Crystal & Space group & Method & Result \\
\hline
Au5Zn5Al2 & R-3m & r²SCAN & elastic constant (C11) 162 GPa; elastic constant (C12) 109 GPa; elastic constant (C13) 73.9 GPa; elastic constant (C33) 148 GPa; elastic constant (C44) 21.9 GPa; elastic constant (C14) 21.2 GPa \\
La$_{4}$N$_{2}$Te$_{2}$S & C2/m & r2SCAN+rVV10 & elastic constant (C11) 94.6 GPa; elastic constant (C12) 37.4 GPa; elastic constant (C13) 27.4 GPa; elastic constant (C22) 112 GPa; elastic constant (C23) 40.1 GPa; elastic constant (C33) 105 GPa \\
Ca$_{2}$Ir$_{2}$ZnGa$_{3}$ & Cm & r²SCAN & elastic constant (C44) 50.2 GPa; elastic constant (C55) 32.4 GPa; elastic constant (C66) 24.5 GPa; elastic constant (C15) -2.8 GPa; elastic constant (C25) 4.2 GPa; elastic constant (C35) 3.4 GPa \\
ordered Ga$_{0.5}$Al$_{0.5}$ & P$\bar{1}$ & r²SCAN & elastic constant (C11) 89.9 GPa; elastic constant (C12) 67.8 GPa; elastic constant (C13) 63.7 GPa; elastic constant (C22) 96.5 GPa; elastic constant (C23) 57.7 GPa; elastic constant (C33) 96.9 GPa \\
BiHfZrO$_{6}$ & Cmm2 & r²SCAN & elastic constant (C44) 58.8 GPa; elastic constant (C55) 97.2 GPa; elastic constant (C66) 30.5 GPa \\
Li$_{2}$PtO$_{3}$ & C2/m & r²SCAN & elastic constant (C46) -12.6 GPa \\
Zr$_{6}$InSn & P$\bar{6}$m2 & r²SCAN & elastic constant (C11) 142 GPa; elastic constant (C12) 102 GPa; elastic constant (C13) 61.7 GPa; elastic constant (C33) 198 GPa; elastic constant (C44) 41.2 GPa \\
Ho2SiO5 & P21/c & r²SCAN & elastic constant (C46) -19.2 GPa \\